Calculated properties

MACE-MPA-0 (machine-learned potential) predicts that LaPtCuGa (space group R3m) has an atomic volume of 21 Å³ per atom.